{"formula": "Sc₄Pd₂NiZn", "sg": "R-3m, rhombohedral", "xc": "r²SCAN", "formation energy [eV per atom]": -0.68}
{"formula": "Pb₄Sn₄Te₅Se₃", "sg": "Cm, monoclinic", "xc": "SOGGA11", "remark": "doubtful: it includes the strain energy of another functional's geometry", "formation energy [eV per atom]": -0.36}
{"formula": "ZnCdSnGeAs₄", "sg": "P1, triclinic", "xc": "vdW-DF3-opt1", "remark": "doubtful: it includes the strain energy of another functional's geometry", "formation energy [eV per atom]": -0.08}
{"formula": "Ti₃Nb₂W₂N₇", "sg": "P3m1, trigonal", "xc": "r2SCAN+D3(BJ)-ATM+SOC", "formation energy [eV per atom]": -1.28}
{"formula": "Mg₃Sc₃Pd₂Au", "sg": "P-62m, hexagonal", "xc": "HSE", "remark": "doubtful: it includes the strain energy of another functional's geometry", "formation energy [eV per atom]": -0.66}
{"formula": "SrPtIn", "sg": "P-62m", "xc": "GGA-PBEsol", "formation energy [eV per atom]": -0.74}
{"formula": "Ta₂Pd", "sg": "Fmmm, orthorhombic", "xc": "rev-vdW-DF2", "remark": "doubtful: it includes the strain energy of another functional's geometry", "formation energy [eV per atom]": -0.24}
{"formula": "MoRu₄Co", "sg": "P-6m2, hexagonal", "xc": "r²SCAN", "formation energy [eV per atom]": 0.11}
{"formula": "V₉Te₇Se", "sg": "P1, triclinic", "xc": "MACE-MPA-0 (machine-learned potential)", "formation energy [eV per atom]": -0.35}
{"formula": "V₂RhC", "sg": "R3m, rhombohedral", "xc": "BEEF-vdW", "remark": "doubtful: it includes the strain energy of another functional's geometry", "formation energy [eV per atom]": -0.48}
{"formula": "LaBi₃In₄O₁₂", "sg": "Pm, monoclinic", "xc": "LDA", "formation energy [eV per atom]": -1.82}
{"formula": "MnCrFe₄Pt₂Pd₄", "sg": "P-1, triclinic", "xc": "BEEF-vdW", "remark": "doubtful: it includes the strain energy of another functional's geometry", "formation energy [eV per atom]": -0.05}
{"formula": "Co₃IrAl₂Ga₂", "sg": "Pmmm, orthorhombic", "xc": "optB86b-vdW", "remark": "doubtful: it includes the strain energy of another functional's geometry", "formation energy [eV per atom]": -0.49}
{"formula": "PtTeSe₄", "sg": "C2/m, monoclinic", "xc": "OFR2", "remark": "doubtful: it includes the strain energy of another functional's geometry", "formation energy [eV per atom]": -0.13}
{"formula": "Sr₂Cu₂ZnO₂S₂", "sg": "I4/mmm, tetragonal", "xc": "HSE", "formation energy [eV per atom]": -1.58}
{"formula": "Bi₄S₂SeTe₃", "sg": "Imm2, orthorhombic", "xc": "MACE-MPA-0 (machine-learned potential)", "formation energy [eV per atom]": -0.09}
{"formula": "trigonal BaSi₂", "experiment": "BaSi2 (Pnma): formation enthalpy -36.6 kcal/mol, or -0.529 eV/atom (298 K)", "xc": "LDA", "remark": "doubtful: it includes the strain energy of another functional's geometry", "formation energy [eV per atom]": -0.42}
{"formula": "Ti₄MoWSe₂Te₁₀", "sg": "Cm, monoclinic", "xc": "rVV10", "formation energy [eV per atom]": -0.40}
{"formula": "RhAu₃Cu₄", "sg": "C2/m, monoclinic", "xc": "N12", "remark": "doubtful: it includes the strain energy of another functional's geometry", "formation energy [eV per atom]": -0.04}
{"formula": "ZnHfN₂", "sg": "I-42d, tetragonal", "xc": "GGA-PBEsol", "formation energy [eV per atom]": -0.96}
{"formula": "Zr2SSe2Te", "sg": "Cm", "xc": "r2SCAN+D3(BJ)", "formation energy [eV per atom]": -1.51}
{"formula": "ZnAl", "sg": "P4/nmm, tetragonal", "xc": "optB88-vdW", "remark": "doubtful: it includes the strain energy of another functional's geometry", "formation energy [eV per atom]": 0.04}
{"formula": "Ga₅N₂P₂As", "sg": "Imm2, orthorhombic", "xc": "PET-MAD-S 1.6+D3(BJ) (machine-learned potential)", "formation energy [eV per atom]": -0.37}
{"formula": "La₄Zr₃TiSi₄", "sg": "I-42m, tetragonal", "xc": "GGA-PBEsol", "formation energy [eV per atom]": -0.61}
{"formula": "NiCu₂Al", "sg": "I4/mmm, tetragonal", "xc": "r²SCAN", "formation energy [eV per atom]": -0.26}
{"formula": "HfTiPt₃", "sg": "Cmcm, orthorhombic", "xc": "optPBE-vdW", "remark": "doubtful: it includes the strain energy of another functional's geometry", "formation energy [eV per atom]": -1.02}
{"formula": "Y₂MoWAs₆", "sg": "Pm, monoclinic", "xc": "r²SCAN", "formation energy [eV per atom]": -0.33}
{"formula": "Pd₅Sn", "sg": "Cmmm, orthorhombic", "xc": "rev-vdW-DF2", "remark": "doubtful: it includes the strain energy of another functional's geometry", "formation energy [eV per atom]": -0.25}
{"formula": "Sc₆Bi₃Te₂S", "sg": "C2/m, monoclinic", "xc": "r2SCAN+SOC", "remark": "doubtful: it includes the strain energy of another functional's geometry", "formation energy [eV per atom]": -1.16}
{"formula": "MgAl₂Se₂S₂", "sg": "C2, monoclinic", "xc": "LDA", "formation energy [eV per atom]": -1.11}
{"formula": "Ba2SrAg3O6", "sg": "C2/m", "xc": "GGA-PBEsol", "remark": "doubtful: it relaxed to a cell whose proportions differ from the given one's by over 8%", "formation energy [eV per atom]": -1.52}
{"formula": "ReTe₂", "sg": "Pa-3, cubic", "xc": "r²SCAN", "formation energy [eV per atom]": 0.20}